hexagonal CaGaAsO (P63mc) / DFT (LDA) / theoretical smallest direct gap 1.498 eV
ZnNi2Cu3 (P6/mmm) / r²SCAN+rVV10 / volume 12.4 Å³/atom
cubic CaLiScIn (F-43m) / optB86b-vdW / formation energy -0.25 eV/atom
magnesium aluminate spinel (Fd-3m) / HSEsol / theoretical band gap 7.10 eV
cesium silver bismuth chloride double perovskite (Fm-3m) / r²SCAN+D3(BJ)-ATM / theoretical smallest direct gap 3.192 eV
rhombohedral Ga4SiGe3O14 (R-3m) / DFT-r2SCAN / density 6.039 g/cm³ / mean distance to the nearest neighbour 1.869 Å / lattice constant a 6.726 Å / lattice constant c 15.77 Å / mean distance from Ga to its 2 nearest neighbours 2.031 Å
tetragonal Pb2VO4 (I4/mmm), with the lattice vectors of Ba2VO4 / DFT-r2SCAN / magnetic moment 0.14 μB/atom
ScAuTe2 (R-3m) / PET-OMat-S (machine-learned potential) / volume 33.4 Å³/atom